formula, case, method, remark, result
"SiO2(101) (α-cristobalite, 4.9 single SiOH/nm²)", "reaction O-H* + Hf(NEtMe)4 → O-Hf(NEtMe)3* + HNEtMe (Hf(NEtMe)4 = tetrakis(ethylmethylamido)hafnium), 1.63 nm² cell, gas at 10 Pa", transition-state theory on HSE06-D3(BJ)//r2SCAN+rVV10, r2SCAN+rVV10 missed its lab check on sticking probabilities; an upper limit; no saddle was found, log10 of the reaction probability per collision (250 °C) 0.0
"clean (010) surface of orthorhombic NiSi (Pnma, b < a and b < c)", "reaction Mo(CO)6 → MoC5O5* + CO*, 1.13 nm² cell", r2SCAN+rVV10, this method missed its lab check on barriers; the slab has a lower form, activation barrier (from the adsorbed state) 1.17 eV; transition-state energy (relative to the separated reactants) -0.30 eV
"amorphous MoO3 with 4.1 OH per nm² (a model of molybdenum's native oxide), carrying the product of O-H* + Mo(NtBu)2(NMe2)2 → O-Mo(NtBu)2(NMe2)* + HNMe2", "reaction Mo(NtBu)2(NMe2)* + H2 → MoH(NtBu)2* + HNMe2, 1.46 nm² cell", optB88-vdW//r2SCAN+rVV10, not checked against measurements; one patch of a glass that a learned potential made, reaction energy (from the separated reactants to the separated products) 1.10 eV
amorphous Al2O3 with 7.2 OH per nm², "bis(acetylacetonato)dioxomolybdenum adsorbed on a full inhibitor layer of (dimethylamino)trimethylsilane (bound by SiMe3(NMe2) + H* → SiC3H9* + C2H7N; 2.7 per nm²), 1.11 nm² cell", transition-state theory on HSE06-D3(BJ)//r2SCAN+rVV10, not checked against measurements; one patch of a glass that a learned potential made; the slab has a lower form; with estimated vibrations, Arrhenius activation energy of molecular desorption (250 °C) 0.89 eV; log10 of the rate constant of molecular desorption in s⁻¹ (150 °C) 7.9; log10 of the rate constant of molecular desorption in s⁻¹ (250 °C) 10.0; log10 of the rate constant of molecular desorption in s⁻¹ (350 °C) 11.4
wurtzite ZnO(0001) surface hydroxylated with 5.6 OH/nm² at bridging sites, "reaction SiMe3(NMe2) → SiMe3* + NMe2* (SiMe3(NMe2) = (dimethylamino)trimethylsilane), 1.08 nm² cell, gas at 10 Pa", transition-state theory on rev-vdW-DF2//r2SCAN+rVV10, "this method missed its lab check on sticking probabilities; a lower path may exist; an unconfirmed saddle; includes a rearrangement of the surface; other bonds change too; the polar slab has an unscreened field; the product can fall back, so it assumes a further step that takes 1 s; the saddle may be that of another motion; with estimated vibrations", "log10 of the net rate per site in s⁻¹, ignoring competing reactions (150 °C) -3.1; log10 of the net rate per site in s⁻¹, ignoring competing reactions (250 °C) -3.2"
"aminated monoclinic HfO2(001), with 3.8 bridging NH2 and 3.8 bridging OH per nm²", "reaction Ru(tmm)(CO)3 → Ru(tmm)(CO)2* + CO (Ru(tmm)(CO)3 = tricarbonyl(trimethylenemethane)ruthenium), 1.06 nm² cell", HSE06-D3(BJ)//r2SCAN+rVV10, "r2SCAN+rVV10 missed its lab check on barriers; a lower path may exist; a lower, reacted state exists; the slab has a lower form", activation barrier (from the adsorbed state) 1.66 eV
"wurtzite CoO(0001) with 5.7 bridging OH per nm² (a model of cobalt's native oxide), carrying the product of MoOF4 → MoOF3* + F*", "reaction MoOF3* + H2 → MoHOF2* + HF, 1.40 nm² cell, gas at 10 Pa", transition-state theory on rev-vdW-DF2//r2SCAN+rVV10, not checked against measurements; a lower path may exist; a spin crossing wasn't calculated; the precursor's own reaction is doubtful; the products lie above the transition state; the saddle covers only part of the step; this method nearly closes the oxide's gap, Arrhenius activation energy of the reaction from the adsorbed state (250 °C) 1.06 eV; log10 of the rate constant of the reaction from the adsorbed state in s⁻¹ (250 °C) 1.6; log10 of the reaction probability per collision (250 °C) -14.7
clean (110) surface of tungsten, "reaction HfI4 → HfI3* + I* at a full inhibitor layer of butanethiol (bound by BuSH → C4H9S* + ½ H2; 6.1 per nm²), 1.48 nm² cell, gas at 10 Pa", transition-state theory on r2SCAN+rVV10, "not checked against measurements; from a constrained structure, not a true saddle; the inhibitors move aside, over an unknown barrier; with estimated vibrations", log10 of the prefactor of the reaction from the adsorbed state in s⁻¹ (250 °C) 12.1; log10 of the rate constant of the reaction from the adsorbed state in s⁻¹ (250 °C) -26.3
clean (100) surface of TiN, "H2 adsorbed on a full inhibitor layer of hexafluoroacetylacetone (enol) (bound by Hhfac → C5HO2F6* + ½ H2; 2.8 per nm²), 1.78 nm² cell", r2SCAN+rVV10, -, shortest distance from the molecule's H to the surface's Ti 2.10 Å; net Bader charge of the adsorbed molecule 0.02 e
clean (0001) surface of ruthenium, "reaction Hf(NMe2)4 → Hf(NMe2)3* + NMe2* (Hf(NMe2)4 = tetrakis(dimethylamido)hafnium) at a full inhibitor layer of diethyl disulfide (bound by Et2S2 → 2 C2H5S*; 2.5 per nm²), 1.57 nm² cell", rev-vdW-DF2//r2SCAN+rVV10, "not checked against measurements; the inhibitors move aside, over an unknown barrier", "transition-state energy (relative to the separated reactants) 2.07 eV; activation barrier (from the adsorbed state) 2.66 eV; shift of the transition-state energy by the inhibitor (inhibited less uninhibited surface, each at its best site) 4.63 eV; reaction energy (from the separated reactants to the adsorbed products) 1.46 eV"
"m-ZrO2(-111), hydroxylated with 4.5 μ2-OH per nm², bearing the product of O-H* + MoOCl4 → O-MoOCl3* + HCl", "reaction MoOCl3* + H2 → MoHOCl2* + HCl, 1.33 nm² cell", HSE06-D3(BJ)//r2SCAN+rVV10, not checked against measurements, activation barrier (from the adsorbed state) 1.27 eV; transition-state energy (relative to the separated reactants) 1.06 eV; reaction energy (from the separated reactants to the adsorbed products) 0.89 eV; reaction energy (from the separated reactants to the separated products) 1.03 eV; desorption energy of the gaseous product 0.15 eV
clean (111) surface of copper, "reaction Hf(NMe2)4 → C8H23HfN4* + H* (by C-H scission; Hf(NMe2)4 = tetrakis(dimethylamido)hafnium) at a full inhibitor layer of butanoic acid (bound by nPrCOOH → C4H7O2* + ½ H2; 6.1 per nm²), 1.48 nm² cell", rev-vdW-DF2//r2SCAN+rVV10, "not checked against measurements; a surface atom is drawn up, over an unknown barrier; from a constrained structure, not a true saddle", transition-state energy (relative to the separated reactants) 3.24 eV; activation barrier (from the adsorbed state) 3.74 eV
Mo(110) (clean) vs. a-HfO2 (6.7 F per nm²), "initial uptake of Mo(CO)6 with no inhibitor, precursor at 10 Pa", transition-state theory on r2SCAN+rVV10 (no better than guessing on published processes), "this method missed its lab check on sticking probabilities; first steps on ideal surfaces, not a film's selectivity; one patch of a glass that a learned potential made; the slab has a lower form; this approach missed its lab check on selectivity; uptake on Mo(110) may be too high", log10 of the uptake rate on Mo(110) over that on fluorinated HfO2 (150 °C) 10.7; log10 of the uptake rate on Mo(110) over that on fluorinated HfO2 (250 °C) 9.6; log10 of the uptake rate on Mo(110) over that on fluorinated HfO2 (350 °C) 8.8
uncovered cubic TaN(100) in a distorted form, "full inhibitor layer of trimethoxy(propyl)silane (bound by Si(nPr)(OMe)3 → SiC6H15O3* + ½ H2), 1.54 nm² cell, 1.3 molecules per nm²", optB88-vdW//r2SCAN+rVV10, r2SCAN+rVV10 missed its lab check on layers' densities and losses; its electronic state is in doubt, mean reaction energy per molecule -2.62 eV
hydroxylated hexagonal La2O3(0001) slab with a surface OH concentration of 10.0 nm⁻², "tetrakis(dimethylamido)hafnium adsorbed on a full inhibitor layer of aniline (bound by aniline + OH* → C6H6N* + H2O; 3.3 per nm²), less one molecule per cell,, 1.20 nm² cell", r2SCAN+rVV10, "not checked against measurements; the slab has a lower form; the surface has many forms, and lower ones may exist", molecular adsorption energy (negative if bound) -0.92 eV
bare C54-TiSi2(001), "H2 adsorbed on a full inhibitor layer of acetylacetone (enol) (bound by Hacac → C5H7O2* + H*; 2.6 per nm²), 1.57 nm² cell", optB88-vdW//r2SCAN+rVV10, r2SCAN+rVV10 missed its lab check on layers' densities and losses; the slab has a lower form, molecular adsorption energy (negative if bound) -0.09 eV
clean (0001) surface of cobalt, "reaction [C4H7O]* + MoO2Cl2 → Cl* + [C4H7O]MoO2Cl* at a full inhibitor layer of butanal (bound by butanal → C4H7O* + ½ H2; 6.1 per nm²), less one molecule per cell,, 1.47 nm² cell, gas at 10 Pa", transition-state theory on rev-vdW-DF2//r2SCAN+rVV10, "not checked against measurements; from a constrained structure, not a true saddle; the reference layer relaxed to a lower form; the top may be a constrained point on the way into the layer; with estimated vibrations", log10 of the rate constant of the reaction from the adsorbed state in s⁻¹ (400 °C) 10.6
(0001)-oriented β-Si3N4 surface exposing 6.0 Si-H sites/nm² and 6.0 NH sites/nm², "reaction N-H* + HfCp(NMe2)3 → N-Hf(C5H5)(NMe2)2* + HNMe2 (HfCp(NMe2)3 = (cyclopentadienyl)tris(dimethylamido)hafnium), 1.50 nm² cell", optB88-vdW//r2SCAN+rVV10, not checked against measurements, reaction energy (from the separated reactants to the separated products) 0.03 eV
amorphous WO3 with 4.1 OH/nm² (model of the native oxide on W), "reaction C6H11* + H2 → C6H12 + H* at a full inhibitor layer of 3-hexyne (bound by hexyne + H* → C6H11*; 2.7 per nm²), 1.46 nm² cell", r2SCAN+rVV10, "this method missed its lab check on layers' densities and losses; an approximate top, which may be no true saddle; one patch of a glass that a learned potential made", activation barrier (from the adsorbed state) 2.74 eV; transition-state energy (relative to the separated reactants) 2.67 eV
clean (110) surface of molybdenum, "reaction [C6H5N]H* + Si(NCO)4 → [C6H5N]Si(NCO)3* + HNCO at a full inhibitor layer of aniline (bound by aniline → C6H6N* + ½ H2; 2.6 per nm²), 1.54 nm² cell", r2SCAN+rVV10, not checked against measurements, reaction energy (from the separated reactants to the adsorbed products) 0.41 eV; reaction energy (from the separated reactants to the separated products) 0.10 eV
clean Ge(100)-p(2×2) with buckled dimers, "reaction Si2H6 → SiH2(SiH3)* + H*, 1.28 nm² cell, gas at 10 Pa", transition-state theory on r2SCAN+rVV10, this method missed its lab check on sticking probabilities; a lower path may exist, "Arrhenius activation energy of the reaction from the adsorbed state (250 °C) 0.36 eV; log10 of the prefactor of the reaction from the adsorbed state in s⁻¹ (250 °C) 11.4; log10 of the rate constant of the reaction from the adsorbed state in s⁻¹ (250 °C) 7.9; log10 of the reverse rate constant in s⁻¹ (250 °C) -1.1; log10 of the forward rate per site in s⁻¹, ignoring the reverse reaction (250 °C) 1.3"
non-crystalline TiO2 with 4.1 OH groups per square nanometre and Mo(NMe2)3 grafted onto O by amine elimination between Mo(NMe2)4 and a surface O-H group, "reaction Mo(NMe2)3* + H2 → MoH(NMe2)2* + HNMe2, 1.46 nm² cell, gas at 10 Pa", transition-state theory on optB88-vdW//r2SCAN+rVV10, not checked against measurements; a lower path may exist; one patch of a glass that a learned potential made; the precursor's own reaction is doubtful, "Arrhenius activation energy of the reaction from the adsorbed state (250 °C) 0.87 eV; log10 of the rate constant of the reaction from the adsorbed state in s⁻¹ (250 °C) 1.2; log10 of the reverse rate constant in s⁻¹ (250 °C) 6.8; log10 of the forward rate per site in s⁻¹, ignoring the reverse reaction (250 °C) -6.2"
bare WC(0001) with an outermost W layer, "reaction HfCp(NMe2)3 → Hf(C5H5)(NMe2)2* + NMe2* (HfCp(NMe2)3 = (cyclopentadienyl)tris(dimethylamido)hafnium), 0.88 nm² cell", optB88-vdW//r2SCAN+rVV10, not checked against measurements, reaction energy (from the separated reactants to the adsorbed products) -2.34 eV
amorphous Ta2O5 with 4.7 OH/nm² after Mo(cht)(CO)3 → Mo(cht)(CO)2* + CO, "reaction Mo(cht)(CO)2* + H2 → MoH(CO)2(cht·H)* (with further changes of bonds), 1.27 nm² cell", rev-vdW-DF2//r2SCAN+rVV10, not checked against measurements; one patch of a glass that a learned potential made; other bonds change too; the slab has a lower form, reaction energy (from the separated reactants to the adsorbed products) 0.50 eV